Calculated properties

Q: What does r2SCAN+rVV10 give for I3 P1 (space group #173)?
A: The lowest optical vibration at Γ is 32 cm⁻¹, the highest vibration at Γ, with the longitudinal shift is 321 cm⁻¹ and the mean frequency of the polar vibrations is 128 cm⁻¹.

Q: What does r2SCAN+rVV10 give for Br2 Cd3 I4 (space group #59)?
A: The lowest optical vibration at Γ is 22 cm⁻¹, the highest vibration at Γ, with the longitudinal shift is 160 cm⁻¹ and the least principal static permittivity is 6.17.

Task: estimate the r2SCAN+D4 result for C2 N4 Th1 (space group #139).
Answer: lowest optical vibration at Γ 174 cm⁻¹ and highest vibration at Γ, with the longitudinal shift 2256 cm⁻¹

Q: What does r2SCAN+rVV10 give for the potassium copper niobium selenide K2CuNbSe4 (space group #70)?
A: The lowest optical vibration at Γ is 23 cm⁻¹ and the highest vibration at Γ, with the longitudinal shift is 342 cm⁻¹.

Task: estimate the r2SCAN+rVV10 result for Bi2 Cl1 Cs1 F6 (space group #44).
Answer: lowest optical vibration at Γ 35 cm⁻¹, highest vibration at Γ, with the longitudinal shift 491 cm⁻¹ and mean frequency of the polar vibrations 112 cm⁻¹

Q: What does r2SCAN+rVV10 give for KBr2Cl (space group P2/m)?
A: The lowest optical vibration at Γ is 46 cm⁻¹ and the highest vibration at Γ, with the longitudinal shift is 250 cm⁻¹.

Task: estimate the r2SCAN+rVV10 result for LiBaLaCl6 (space group P3).
Answer: lowest optical vibration at Γ 76 cm⁻¹, highest vibration at Γ, with the longitudinal shift 272 cm⁻¹ and mean frequency of the polar vibrations 113 cm⁻¹

Q: What does r2SCAN+rVV10 give for AgGeBr3 (space group R3c)?
A: The lowest optical vibration at Γ is 26 cm⁻¹, the highest vibration at Γ, with the longitudinal shift is 203 cm⁻¹ and the mean frequency of the polar vibrations is 40 cm⁻¹.

Task: estimate the r2SCAN+rVV10 result for the calcium indium phosphide CaIn2P2 (space group #194).
Answer: lowest optical vibration at Γ 39 cm⁻¹ and highest vibration at Γ, with the longitudinal shift 334 cm⁻¹

Task: estimate the r2SCAN+rVV10 result for the rubidium sodium barium phosphide Rb2Na2BaP2 (space group #166).
Answer: lowest optical vibration at Γ 55 cm⁻¹ and highest vibration at Γ, with the longitudinal shift 260 cm⁻¹

Q: What does r2SCAN+D4 give for Cl1 Te1 Y1 (space group #59)?
A: The lowest optical vibration at Γ is 53 cm⁻¹ and the highest vibration at Γ, with the longitudinal shift is 264 cm⁻¹.

Q: What does r2SCAN+rVV10 give for LiAsF6 (space group R-3)?
A: The lowest optical vibration at Γ is 126 cm⁻¹ and the highest vibration at Γ, with the longitudinal shift is 759 cm⁻¹.

Task: estimate the r2SCAN+rVV10 result for S3 Sb1 Tl3 (space group #160).
Answer: lowest optical vibration at Γ 21 cm⁻¹, highest vibration at Γ, with the longitudinal shift 316 cm⁻¹ and mean frequency of the polar vibrations 71 cm⁻¹

Task: estimate the r2SCAN+rVV10 result for the thallium gold chloride TlAuCl4 (space group #15).
Answer: lowest optical vibration at Γ 29 cm⁻¹ and highest vibration at Γ, with the longitudinal shift 358 cm⁻¹

Task: estimate the r2SCAN+rVV10 result for the potassium beryllium fluoride K2BeF4 (space group #62).
Answer: lowest optical vibration at Γ 60 cm⁻¹ and highest vibration at Γ, with the longitudinal shift 910 cm⁻¹

Q: What does r2SCAN+rVV10 give for Na3AsS3 (space group P213)?
A: The lowest optical vibration at Γ is 69 cm⁻¹, the highest vibration at Γ, with the longitudinal shift is 378 cm⁻¹ and the mean frequency of the polar vibrations is 138 cm⁻¹.

Q: What does DFT-PBEsol give for the lithium vanadium gold hydride Li2V8Au3H7 (space group #119)?
A: The lowest optical vibration at Γ is 38 cm⁻¹, the highest vibration at Γ, without the longitudinal shift is 1572 cm⁻¹ and the frequency of H in step with its own copies is 1384 cm⁻¹.

Q: What does r2SCAN+rVV10 give for Cd1 Cu2 S4 Si1 (space group #31)?
A: The lowest optical vibration at Γ is 50 cm⁻¹ and the highest vibration at Γ, with the longitudinal shift is 543 cm⁻¹.

Q: What does r2SCAN+rVV10 give for As1 F6 K1 (space group #148)?
A: The lowest optical vibration at Γ is 82 cm⁻¹ and the highest vibration at Γ, with the longitudinal shift is 738 cm⁻¹.

Task: estimate the r2SCAN+rVV10 result for B1 F4 Rb1 (space group #216).
Answer: lowest optical vibration at Γ -32 cm⁻¹ and highest vibration at Γ, with the longitudinal shift 1147 cm⁻¹

Q: What does r2SCAN+rVV10 give for the indium bromide InBr (space group #63)?
A: The lowest optical vibration at Γ is 22 cm⁻¹, the highest vibration at Γ, with the longitudinal shift is 141 cm⁻¹ and the mean frequency of the polar vibrations is 44 cm⁻¹.

Task: estimate the r2SCAN+rVV10 result for rock salt PbPo.
Answer: lowest optical vibration at Γ 19 cm⁻¹ and highest vibration at Γ, with the longitudinal shift 93 cm⁻¹

Q: What does r2SCAN+rVV10 give for Ba1 Ga2 S6 Si1 (space group #1)?
A: The lowest optical vibration at Γ is 63 cm⁻¹, the highest vibration at Γ, with the longitudinal shift is 558 cm⁻¹ and the mean frequency of the polar vibrations is 84 cm⁻¹.